Calculated properties

- the aqueous cleavage of the W-O bond of WO2(OH)-OWO2OH (a cluster model of WO3) by HF, 6 further explicit waters, etchant at 1 mol/L, a path on which the metal first binds the new group: ωB97M-V/C-PCM//B3LYP-D4 (remark: this method missed its lab check; includes the metal's uptake of water; the metal may hold too few waters; forms with a further bridge, which can be much lower, were left out) Gibbs energy of the product complex relative to the separated reactants (25 °C) -102.3 kJ/mol
- Ir(111) with no preadsorbed species, band of the antisymmetric Si-F stretch of F bonded to Si (the higher in wavenumber of 2 such; one mode per cell) at the reacting site before the step F* + SiF3* → SiF4 (earlier: SiF4 dissociates at its bond to F), 1.0 nm² cell: DFT (PBEsol) mean length of the stretching bonds 1.595 Å
- amorphous oxide of Ga and Zn in the atomic ratio 1:2, Zn atom (bonded to 4 O at 1.91 to 2.01 Å), defect-free, quenched sample 3: LAK on r2SCAN geometries (remark: such values missed their lab check; a learned potential made the glass) quadrupole coupling C_Q of ⁶⁷Zn 13.3 MHz
- niobium in place of an tungsten atom in amorphous W$_{2}$C, mean over sites: DFT (r2SCAN) (remark: not checked against measurements; a learned potential made the glass) substitution energy (against bulk Nb and bulk W) -1.00 eV
- amorphous oxide of In and Zn in the atomic ratio 2:1, In atom (neighbours O at 2.03, 2.06, 2.09 and 2.10 Å; nearest metal Zn at 2.94 Å; 3.07 Å from the defect) at interstitial H (charge +1; as a hydroxyl; nearest metals In at 2.6 Å, In at 2.7 Å, In at 3.0 Å, In at 3.1 Å and In at 3.1 Å): HSE06 ΔSCF on r2SCAN geometries (remark: not checked against measurements; a learned potential made the glass; includes a lasting rearrangement of the glass; without the cell's charged background, about 0.2 eV higher per unit of positive charge) core-level In 3d binding-energy shift (relative to its element's mean in the defect-free film) 0.00 eV
- Ge (space group Fd-3m), Bi on Ge's site at the 90° Shockley partial, Burgers vector 1/6⟨112⟩, line along ⟨110⟩, glide plane (111), core structure: glide set, with the double-period reconstruction, one defect per 16.1 Å of line: HSE06 on r2SCAN geometries (remark: the same calculation in r2SCAN missed its lab check in Si; an electronic state is unsure) binding energy to the dislocation (positive if they attract, Fermi level 0.04 eV above the valence band) 0.36 eV, binding energy to the dislocation (positive if they attract, Fermi level 0.61 eV above the valence band) 0.40 eV
- amorphous oxide of In and Zn in the atomic ratio 1:5, Zn atom (bonded to 4 O; to 5 O without the defect; 2.37 Å from the defect) at an O vacancy (charge +2; the missing O was bonded to 1 In and 3 Zn; nearest metals Zn at 2.4 Å, Zn at 2.5 Å, Zn at 2.7 Å, Zn at 3.1 Å and In at 3.1 Å): HSE06 on r2SCAN geometries (remark: such values missed their lab check; a learned potential made the glass; includes a lasting rearrangement of the glass) quadrupole coupling C_Q of ⁶⁷Zn 20.9 MHz
- amorphous oxide of In and Ga in the atomic ratio 1:2, In atom (bonded to 4 O; to 5 O without the defect; 2.61 Å from the defect) at an O vacancy (charge +2; the missing O was bonded to 2 In and 1 Ga; nearest metals In at 1.6 Å, Ga at 2.6 Å, In at 2.6 Å, Ga at 3.1 Å and Ga at 3.6 Å): DFT (r2SCAN) (remark: such values missed their lab check, which had only other elements; a learned potential made the glass; includes a lasting rearrangement of the glass) quadrupole coupling C_Q of ¹¹⁵In -272 MHz, field-gradient asymmetry η 0.62